DFT results

When AlCr2 (P-3m1) (uud state) is calculated with DFT-LDA, the magnetization M is 0.00 μ_B/atom.
We ran LDA (VWN) on MnPd5Bi (P4/mmm) (spins parallel) and found that its magnetization M is 0.63 μ_B/atom.